{"compound": "CaRuSi", "space_group": "P4/nmm", "method": "DFT-r2SCAN", "ruthenium 4d occupation number per atom": 7.7, "ruthenium 4d band centre (filled states only, Fermi level at zero) [eV]": -2.41, "silicon 3p occupation number per atom": 3.1, "silicon 3p band centre (filled states only, Fermi level at zero) [eV]": -3.11}
{"compound": "Ba2Ag4Sn3Sb", "space_group": "P-4m2", "method": "DFT-r2SCAN", "tin 5p occupation number per atom": 3.3, "tin 5p band centre (filled states only, Fermi level at zero) [eV]": -2.17, "antimony 5s occupation number per atom": 1.8, "antimony 5s band centre (filled states only, Fermi level at zero) [eV]": -9.30, "antimony 5p occupation number per atom": 3.9, "antimony 5p band centre (filled states only, Fermi level at zero) [eV]": -2.83}
{"compound": "CaHf2Ni9", "space_group": "R-3m", "method": "DFT-r2SCAN", "hafnium 5d occupation number per atom": 3.1, "hafnium 5d band centre (filled states only, Fermi level at zero) [eV]": -2.94, "nickel 3d occupation number per atom": 8.9, "nickel 3d band centre (filled states only, Fermi level at zero) [eV]": -2.08}
{"compound": "La7In3", "space_group": "Immm", "method": "DFT-r2SCAN", "indium 5p occupation number per atom": 2.1, "indium 5p band centre (filled states only, Fermi level at zero) [eV]": -1.24}
{"compound": "Ba2Zn7Ga", "space_group": "P-4m2", "method": "DFT-r2SCAN", "barium 5p occupation number per atom": 6.0, "barium 5p band centre (filled states only, Fermi level at zero) [eV]": -13.53, "zinc 3d occupation number per atom": 10, "zinc 3d band centre (filled states only, Fermi level at zero) [eV]": -7.35, "gallium 4s occupation number per atom": 1.7, "gallium 4s band centre (filled states only, Fermi level at zero) [eV]": -5.97}
{"compound": "Co13Rh3", "space_group": "P-6m2", "method": "DFT-r2SCAN", "cobalt 3d occupation number per atom": 7.7, "cobalt 3d band centre (filled states only, Fermi level at zero) [eV]": -2.84, "rhodium 4d occupation number per atom": 8.4, "rhodium 4d band centre (filled states only, Fermi level at zero) [eV]": -3.22}
{"compound": "Zr3Co2CuAl3", "space_group": "P-62m", "method": "DFT-r2SCAN", "zirconium 4d occupation number per atom": 3.2, "zirconium 4d band centre (filled states only, Fermi level at zero) [eV]": -2.24, "cobalt 3d occupation number per atom": 7.8, "cobalt 3d band centre (filled states only, Fermi level at zero) [eV]": -2.10, "copper 3d occupation number per atom": 9.7, "copper 3d band centre (filled states only, Fermi level at zero) [eV]": -4.12}
{"compound": "BaAu10In2", "space_group": "Fmmm", "method": "DFT-r2SCAN", "indium 5p occupation number per atom": 2.5, "indium 5p band centre (filled states only, Fermi level at zero) [eV]": -4.14}
{"compound": "Ra2CdSb2", "space_group": "Ibam", "method": "r2SCAN+rVV10", "cadmium 4d occupation number per atom": 10, "normalized first moment of the occupied Cd 4d projected density of states about the VBM [eV]": -8.95, "antimony 5s occupation number per atom": 1.8, "normalized first moment of the occupied Sb 5s projected density of states about the VBM [eV]": -8.30, "antimony 5p occupation number per atom": 4.8, "normalized first moment of the occupied Sb 5p projected density of states about the VBM [eV]": -1.37}
{"compound": "Hf2AgAu", "space_group": "P4mm", "method": "DFT-r2SCAN", "hafnium 5d occupation number per atom": 3.1, "hafnium 5d band centre (filled states only, Fermi level at zero) [eV]": -1.94, "silver 4d occupation number per atom": 9.7, "silver 4d band centre (filled states only, Fermi level at zero) [eV]": -5.48, "gold 5d occupation number per atom": 9.5, "gold 5d band centre (filled states only, Fermi level at zero) [eV]": -5.29}
{"compound": "Cs2Ce2O5", "space_group": "C2/m", "method": "DFT-r2SCAN", "cesium 5p occupation number per atom": 5.9, "normalized first moment of the occupied Cs 5p projected density of states about the VBM [eV]": -7.30, "cerium 5d occupation number per atom": 1.6, "normalized first moment of the occupied Ce 5d projected density of states about the VBM [eV]": -2.09, "cerium 4f occupation number per atom": 0.9, "normalized first moment of the occupied Ce 4f projected density of states about the VBM [eV]": -1.14}
{"compound": "C12H12CdO6", "space_group": "C222_1", "method": "r2SCAN+rVV10", "oxygen 2p occupation number per atom": 4.9, "normalized first moment of the occupied O 2p projected density of states about the VBM [eV]": -3.74}
{"compound": "Zr3Pd2Zn", "space_group": "P4/mmm", "method": "DFT-r2SCAN", "zirconium 4d occupation number per atom": 3.1, "zirconium 4d band centre (filled states only, Fermi level at zero) [eV]": -2.19, "palladium 4d occupation number per atom": 9.2, "palladium 4d band centre (filled states only, Fermi level at zero) [eV]": -3.88, "zinc 3d occupation number per atom": 9.9, "zinc 3d band centre (filled states only, Fermi level at zero) [eV]": -7.45}
{"compound": "Bi3InSn2Se8", "space_group": "C2/m", "method": "r2SCAN+rVV10", "bismuth 6s occupation number per atom": 2.0, "normalized first moment of the occupied Bi 6s projected density of states about the VBM [eV]": -10.70, "bismuth 6p occupation number per atom": 2.3, "indium 5s occupation number per atom": 1.0, "normalized first moment of the occupied In 5s projected density of states about the VBM [eV]": -5.94, "indium 5p occupation number per atom": 1.6}
{"compound": "YRuGe2", "space_group": "P2_1/m", "method": "DFT-r2SCAN", "yttrium 4d occupation number per atom": 2.0, "yttrium 4d band centre (filled states only, Fermi level at zero) [eV]": -2.52, "ruthenium 4d occupation number per atom": 7.5, "ruthenium 4d band centre (filled states only, Fermi level at zero) [eV]": -2.70, "germanium 4s occupation number per atom": 1.3, "germanium 4s band centre (filled states only, Fermi level at zero) [eV]": -9.27}
{"compound": "Tm2S3", "space_group": "P21/m", "method": "DFT-r2SCAN", "thulium 5d occupation number per atom": 1.8, "sulfur 3p occupation number per atom": 4.7, "normalized first moment of the occupied S 3p projected density of states about the VBM [eV]": -2.32}
{"compound": "Th2ScB6C3", "space_group": "P6/mmm", "method": "DFT-r2SCAN", "boron 2p occupation number per atom": 2.4, "boron 2p band centre (filled states only, Fermi level at zero) [eV]": -4.78, "carbon 2p occupation number per atom": 3.2, "carbon 2p band centre (filled states only, Fermi level at zero) [eV]": -4.83}
{"compound": "Cu2SiS3", "space_group": "Fdd2", "method": "DFT-r2SCAN", "copper 3d occupation number per atom": 9.8, "normalized first moment of the occupied Cu 3d projected density of states about the VBM [eV]": -2.14, "silicon 3p occupation number per atom": 2.2, "sulfur 3p occupation number per atom": 4.8, "normalized first moment of the occupied S 3p projected density of states about the VBM [eV]": -4.84}
{"compound": "Au2InGa", "space_group": "P21/m", "method": "DFT-r2SCAN", "gallium 4s occupation number per atom": 1.4, "gallium 4s band centre (filled states only, Fermi level at zero) [eV]": -6.05, "gallium 4p occupation number per atom": 2.0, "gallium 4p band centre (filled states only, Fermi level at zero) [eV]": -4.22}
{"compound": "Na4LaSc3Se8", "space_group": "R-3m", "method": "DFT-r2SCAN", "lanthanum 5d occupation number per atom": 1.9, "lanthanum 4f occupation number per atom": 0.2, "normalized first moment of the occupied La 4f projected density of states about the VBM [eV]": -1.06, "scandium 3d occupation number per atom": 1.6, "selenium 4p occupation number per atom": 4.9, "normalized first moment of the occupied Se 4p projected density of states about the VBM [eV]": -1.81}
{"compound": "Tl3BiS3", "space_group": "P21/m", "method": "r2SCAN+rVV10", "thallium 6s occupation number per atom": 1.8, "normalized first moment of the occupied Tl 6s projected density of states about the VBM [eV]": -4.69, "thallium 6p occupation number per atom": 1.1, "bismuth 6s occupation number per atom": 2.0, "normalized first moment of the occupied Bi 6s projected density of states about the VBM [eV]": -9.96, "bismuth 6p occupation number per atom": 2.1}
{"compound": "Cs2Cu2CrTe4", "space_group": "C2/m", "method": "r2SCAN+rVV10", "cesium 5p occupation number per atom": 6.0, "cesium 5p band centre (filled states only, Fermi level at zero) [eV]": -9.20, "copper 3d occupation number per atom": 9.8, "copper 3d band centre (filled states only, Fermi level at zero) [eV]": -2.41, "chromium 3d occupation number per atom": 4.8, "chromium 3d band centre (filled states only, Fermi level at zero) [eV]": -2.05}
{"compound": "WMo3Te2Se6", "space_group": "P-6m2", "method": "r2SCAN+rVV10", "tungsten 5d occupation number per atom": 5.3, "normalized first moment of the occupied W 5d projected density of states about the VBM [eV]": -2.41, "molybdenum 4d occupation number per atom": 5.2, "normalized first moment of the occupied Mo 4d projected density of states about the VBM [eV]": -3.28, "tellurium 5s occupation number per atom": 1.8, "normalized first moment of the occupied Te 5s projected density of states about the VBM [eV]": -11.36}
{"compound": "AgWO4", "space_group": "P2/c", "method": "DFT-r2SCAN", "silver 4d occupation number per atom": 9.4, "normalized first moment of the occupied Ag 4d projected density of states about the VBM [eV]": -2.85, "tungsten 5d occupation number per atom": 3.1, "normalized first moment of the occupied W 5d projected density of states about the VBM [eV]": -4.74, "oxygen 2p occupation number per atom": 4.8, "normalized first moment of the occupied O 2p projected density of states about the VBM [eV]": -3.27}